DFT results

formula  case  method  remark  result
gas-phase silylation reaction MoO2F2 + SiHCl3 → MoO2(SiCl3)F + HF  -  ωB97X-D3(BJ)  a species has a lower, rearranged form  Mo-Si distance (new bond in the first product) 2.54 Å; Mo-Si Mayer bond order (new bond in the first product) 0.90; Hirshfeld charge on the Mo in the first product 0.87 e
gas-phase silylation reaction MoCl5 + Si2H6 → Mo(SiH3)Cl4 + SiH3Cl  -  ωB97X-D3(BJ)  -  Mo-Si distance (new bond in the first product) 2.55 Å; Mo-Si Mayer bond order (new bond in the first product) 0.88; Hirshfeld charge on the Mo in the first product 0.54 e; Si-Cl distance (new bond in the second product) 2.05 Å; Si-Cl Mayer bond order (new bond in the second product) 1.13; Hirshfeld charge on the Si in the second product 0.34 e
gas-phase silylation MoCp(CO)2(NO) + SiH4 → Mo(SiH3)(CO)2(NO) + CpH  -  ωB97X-D3(BJ)  -  Mo-Si distance (new bond in the first product) 2.42 Å; Mo-Si Mayer bond order (new bond in the first product) 0.96; Hirshfeld charge on the Mo in the first product 0.34 e; H-C distance (new bond in the second product) 1.11 Å; H-C Mayer bond order (new bond in the second product) 0.92
reactant complex of the gas-phase reaction Mo(MeCp)(CO)(NO) + cyclo[NHSiH2NHSiH2] → MoH(cyclo[NSiH2NHSiH2])(MeCp)(CO)(NO)  singlet; second reactant: a molecular model of a silazane ring of two Si; surface modeled: silicon nitride  ωB97X-D3(BJ)  -  Mo-Si distance (additional bond between the two reactants) 2.53 Å; Mo-Si Mayer bond order (additional bond between the two reactants) 0.68; Mo-H distance (additional bond between the two reactants) 1.72 Å; Mo-H Mayer bond order (additional bond between the two reactants) 0.54; C-Si distance (additional bond between the two reactants) 2.60 Å; C-Si Mayer bond order (additional bond between the two reactants) 0.15
gas-phase silylation reaction MoF5 + Si2H6 → Mo(SiH3)F4 + SiH3F  -  ωB97X-D3(BJ)  -  Mo-Si distance (new bond in the first product) 2.51 Å; Mo-Si Mayer bond order (new bond in the first product) 1.00; Hirshfeld charge on the Mo in the first product 0.84 e; Si-F distance (new bond in the second product) 1.61 Å; Si-F Mayer bond order (new bond in the second product) 1.06; Hirshfeld charge on the Si in the second product 0.43 e
gas-phase silylation MoO2(acac)2 + Si2H6 → MoO2(SiH3)(acac) + SiH3OC(CH3)(CHC(CH3)(O))  acac: acetylacetonate  ωB97X-D3(BJ)  a species has a lower, rearranged form  Mo-Si distance (new bond in the first product) 2.55 Å; Mo-Si Mayer bond order (new bond in the first product) 0.94; Hirshfeld charge on the Mo in the first product 0.80 e